Simulation summary

Within r²SCAN, TaBO4 [I41/amd] is found to have a shear modulus of 172 GPa and a tensile modulus of 433 GPa.
Within r2SCAN+rVV10, In4SbTe3 [No. 139] is found to have a shear modulus of 25 GPa and a tensile modulus of 64 GPa.
Y5TlTe5 [No. 12] was studied in r²SCAN, where its shear modulus equals 30 GPa and its tensile modulus equals 74 GPa.
Nb2Se2S [P21/m] was studied in r²SCAN, where its shear modulus equals 42 GPa and its tensile modulus equals 107 GPa.
Within r2SCAN+rVV10, Ni2NdSi2 [No. 139] is found to have a shear modulus of 77 GPa and a tensile modulus of 196 GPa.
Within r2SCAN+rVV10, In2SeS2 [I41md] is found to have a shear modulus of 12 GPa and a tensile modulus of 31 GPa.
VMg2O3 [No. 164] was studied in r2SCAN+U, where its shear modulus equals 125 GPa and its tensile modulus equals 303 GPa.
CuCo4Ti3 [No. 166] was studied in r²SCAN, where its shear modulus equals 78 GPa and its tensile modulus equals 203 GPa.
Within r²SCAN, BaI2O6 [No. 15] is found to have a shear modulus of 17 GPa and a tensile modulus of 41 GPa.
YbHg2 [P6/mmm] was studied in r²SCAN, where its shear modulus equals 24 GPa and its tensile modulus equals 62 GPa.
Zr4HfO [No. 15] was studied in r²SCAN, where its shear modulus equals 60 GPa and its tensile modulus equals 156 GPa.
Within r2SCAN+rVV10, β-InSe is found to have a shear modulus of 15 GPa and a tensile modulus of 38 GPa.